Computed values

We ran SevenNet-l3i5 (machine-learned potential) on BaCa₅O₆ in C2/m (-1.5% biaxial strain parallel to (001)) and found that its atomic volume is 15 Å^3/atom.
When C₁₀H₁₀I₂N₂Pd in C2/m is calculated with mBEEF, the calculated band gap is 2.1 eV.
We ran DFT-PBEsol on Ir₅Ni in Cmmm (at the lattice parameters of Co₅Ni) and found that its density of states within about 0.2 eV of the Fermi energy is 0.864 states/eV per atom.
When AuCl₃ (auric chloride) in P2₁/c (under +3% shear between [001] and [010]) is calculated with evGW@r2SCAN, the calculated band gap is 3.9 eV.
When L21 NbCo₂Al (ε_[001] = -0.5%, uniaxial) is calculated with DFT-PBEsol, the calculated band gap is 0.0 eV.
When Ti₃WC₂N₂ in R3̄m is calculated with PET-OMAD-S (machine-learned potential), the incompressibility is 273 GPa.
When NiAlSn in F-43m (on the lattice of NiAlGe) is calculated with rSCAN, the net spin moment is 0.0 μ_B/atom.
When Sr2ScIn3O8 in R-3m is calculated with MACE-MPA-0 (machine-learned potential), the atomic volume is 15 Å^3/atom.
When PdSe in Fm-3m is calculated with rVV10, the density of states within about 0.2 eV of the Fermi energy is 0.620 states/eV per atom, the average Fermi velocity is 8.916 10⁵ m/s and the energy per atom referenced to the R3̄m structure is 1.45 meV per atom.
When Cs2ReCl6 in Fm-3m is calculated with DFT (r2SCAN), the E_onset (α = 10 μm⁻¹) is 3.587 eV, the R(589 nm) is 10.30 %, the optical constant n at 589 nm is 1.945, the Im(ñ) at 589 nm is 0.000, the optical constant n at 193 nm is 1.993 and the Im(ñ) at 193 nm is 0.284.
When Nb₂Sn in I4/mmm is calculated with PET-MAD-S 1.6 (machine-learned potential), the Hill shear modulus is 65.97 GPa, the Young's modulus (Voigt–Reuss–Hill average) is 172.2 GPa, the stiffness matrix element C11 is 203.5 GPa, the stiffness matrix element C12 is 115.5 GPa, the stiffness matrix element C13 is 113.3 GPa and the stiffness matrix element C33 is 237.0 GPa.
When Hg₃SnSe₂Te₂ in P4mm is calculated with MS0, the density of states within about 0.2 eV of the Fermi energy is 0.396 states/eV per atom.
We ran r2SCAN-L on Co₂Pt₃Ni₂ in I4mm and found that its density of states within about 0.2 eV of the Fermi energy is 1.068 states/eV per atom, its electron spin polarization in an energy window around E_F is -64.39 % and its largest local magnetic moment (spin contribution) is 1.949 μ_B.
We ran BEEF-vdW on Na2LiAg3C6 in R32 and found that its atomic volume is 21 Å^3/atom.
When Zn₅CdB₂P₂O₁₄ in P1 is calculated with TASK, the electron effective mass is 0.49 m0.
When hexagonal GdPdAl is calculated with DFT (LDA), the density of states within about 0.2 eV of the Fermi energy is 0.659 states/eV per atom, the electron spin polarization in an energy window around E_F is 9.61 % and the largest local magnetic moment (spin contribution) is 7.243 μ_B.
We ran DFT (r2SCAN) on La3Sb2Te in P-3m1 and found that its stiffness matrix element C33 is 80.38 GPa, its stiffness matrix element C44 is 46.27 GPa, its Poisson's ratio (Voigt–Reuss–Hill average) is 0.262, its polycrystalline longitudinal sound velocity is 3.958 km/s, its polycrystalline shear wave velocity is 2.248 km/s and its Debye temperature derived from elastic moduli is 227.4 K.
We ran HSE06+D3(BJ) on InGa₂Sb₃As₆ in P3m1 and found that its calculated band gap is 0.0 eV.
We ran rVV10 on C₆H₂F₄ (tetrafluorobenzene) in P2₁/c and found that its formation energy from the elements is -0.7 eV/atom.
When Sr2LuBiO6 in C2/m (+0.8% biaxial strain in the (010) plane) is calculated with DFT (r2SCAN), the strain energy is 1.358 meV per atom and the ⟨σ_∥⟩ (tension positive) is 2.173 GPa.
We ran MS2 on CaIn₂S₄ (calcium indium sulfide) in I422 and found that its formation energy from the elements is -1.0 eV/atom.
When ordered Ba₀.₂₅Sr₀.₇₅O in Cmmm is calculated with DFT (r2SCAN), the unit cell dimension a is 7.459 Å, the b lattice parameter is 10.53 Å, the cell parameter along the c axis is 3.720 Å, the calculated density is 5.274 g/cm3 and the mean NN distance is 2.607 Å.
When ZrTaNbSb in I4/mmm is calculated with r2SCAN+D3(BJ)-ATM, the atomic volume is 20 Å^3/atom.
When D1a WNi₄ is calculated with BEEF-vdW, the density of states within about 0.2 eV of the Fermi energy is 0.912 states/eV per atom.
When tetragonal LiYO₂ in I4₁/amd is calculated with DFT (r2SCAN), the formation energy from the elements is -3.2 eV/atom.
When Co2Pt4AuCu in P4mm is calculated with DFT (r2SCAN), the density of states within about 0.2 eV of the Fermi energy is 0.728 states/eV per atom, the electron spin polarization in an energy window around E_F is -50.86 % and the largest local magnetic moment (spin contribution) is 2.232 μ_B.
We ran DFT (r2SCAN) on CSi₄ in Imm2 (remark: doubtful: the k-mesh, or the interpolation on it, may be too coarse) and found that its density of states within about 0.2 eV of the Fermi energy is 0.041 states/eV per atom.
We ran hybrid DFT (HSE06) on Ga₄NAsSb₂ in P3m1 (remark: doubtful: it includes the strain energy of another functional's geometry) and found that its formation energy from the elements is 0.0 eV/atom.
We ran DFT (r2SCAN) on GeNiSi in Pnma and found that its calculated band gap is 0.0 eV.
We ran PET-OMAD-S (machine-learned potential) on In3Ga4SbAs6 in R3m (+2% biaxial strain in the (0001) plane, other dimensions held) and found that its strain energy is 8.005 meV per atom and its ⟨σ_∥⟩ (tension positive) is 2.405 GPa.
When Sc₃Au₂Al₄ in C2/m is calculated with SevenNet-0 (machine-learned potential), the lowest q = 0 optical phonon frequency ν_opt (minus sign if imaginary) is -44.74 cm^-1.
When Cd₂Zn₄S₂TeSe₃ in Cm is calculated with hybrid DFT (HSE06), the calculated band gap is 1.8 eV.